Computed values

PBEsol + spin-orbit coupling + Landauer transport run on C at the Σ3 (112)[1-10] symmetric tilt grain boundary (coherent twin) in bcc W, interstitial, 1.36 solute atoms per nm² (remark: the same calculation in r2SCAN missed its lab check on pure metals' clean boundaries; may not be converged) finished: solute-induced increase in specific grain boundary resistance = -0.020 fΩ m², AR = 1.17 fΩ m², mean reflection coefficient for electrons = 47.9 %, Landauer conductance divided by cross-sectional area = 0.4077 ×10¹⁵ S/m²
PBEsol + spin-orbit coupling + Landauer transport run on B at the symmetric Σ9 (114)[1-10] tilt GB in Ir (fcc), interstitial solute, 0.8×10¹⁴ atoms/cm² (remark: the same calculation in r2SCAN missed its lab check on pure metals' clean boundaries; a lower structure may exist; may not be converged) finished: solute-induced increase in specific grain boundary resistance = -0.026 fΩ m², AR = 0.559 fΩ m², mean reflection coefficient for electrons = 52.1 %, Landauer conductance divided by cross-sectional area = 0.9317 ×10¹⁵ S/m²